Simulation summary

DD-RSH-CAM gives calcium on the lanthanum site (CaLa) in hexagonal La₂O₃ (remark: this charge state isn't settled) a distance from the Ca atom to its nearest neighbour, O (charge +2) of 2.32 Å and a displacement of the Ca atom from the lattice site (charge +2) of 0.45 Å.